According to HSE06, interstitial H in loosely packed, low-density amorphous InGaZnO4 (5.53 g/cm³) (number of atoms: 168, sample index: 4) (remark: a learned potential made the glass; the activation energy is too high, to judge by measurements; corrected for the glass's own relaxation) has a percolation barrier for migration, referenced to the deepest site, charge +1 of 1.33 eV.